First-principles data

We ran r2SCAN on HSE06 geometries on Cr on the Ga site in InGaZnO4 (IGZO) in P2/m (Ga and Zn ordered in rows, charge +1, spin 1, about Cs symmetry, nucleus: In with 6 O at 2.14 to 2.23 Å, 3.61 Å from the atom with the most spin, mean of 2 alike) (remark: the sign means little, as η is near 1) and found that its ¹¹⁵In nuclear quadrupole coupling constant is 143 MHz.

We ran PBEsol on HSE06 geometries on a complex of F on the O site and Mg on the In site in bixbyite indium(III) oxide (charge +1, spin 1/2, on the In site with 6 O at a mean 2.18 Å, about C1 symmetry, nucleus: In with 6 O at 2.14 to 2.19 Å, 2.19 Å from the atom with the most spin) and found that its ¹¹⁵In nuclear quadrupole coupling constant is -88.8 MHz and its local spin population from Voronoi analysis is -0.007 electrons.